## Co diffusion in bulk Ru
RPBE results
remark: the same calculation in r2SCAN missed its lab check
vacancy-mediated migration barrier of substitutional Co on Ru sites, as an Co–vacancy pair: 1.95 eV